| Formula | Space group | Method | Remark | Magnetic moment [μB per atom] |
|---|---|---|---|---|
| TiVFe6 | R-3m | r2SCAN | - | 1.37 |
| FeMoF6 | P2/c | HSE06 | - | 0.25 |
| Pd3As2S6 | P-3m1 | rev-vdW-DF2 | - | 0.00 |
| Al2LaV | P63/mmc | r2SCAN | - | 0.28 |
| CaGe2HMn2 | P4/mmm | r2SCAN | - | 0.00 |
| Zn2TeS | P3 | r²SCAN+rVV10 | - | 0.00 |
| Hf2O6Si | P2/c | r2SCAN | - | 0.00 |
| FeP3Ru | C2/m | r²SCAN+rVV10 | the magnetic order is undecided | 0.00 |